First-principles data

ZnInGa intermetallic [P4/nmm, no. 129]
functional: PET-OMAD-S (machine-learned potential)
bulk modulus: 53 GPa

ordered HfZr0.5Ti0.5N [Amm2, no. 38]
functional: DFT-PBEsol
bulk modulus: 202 GPa